r2SCAN meta-GGA predicts that GaPt$_{3}$Te$_{2}$ [P6$_{3}$/mmc] has a magnetization M of 0.00 μ_B/atom.
r2SCAN+rVV10 gives vacancy-ordered double perovskite potassium hexachlorotitanate(IV) a calculated density of 2.48 g cm⁻³, a formation energy with respect to competing phases of -80 meV atom⁻¹ and a cohesive energy of 3.78 eV/atom. As measured, K2TiCl6 (Fm-3m) has a density of 2.4 g/cm³ (298 K).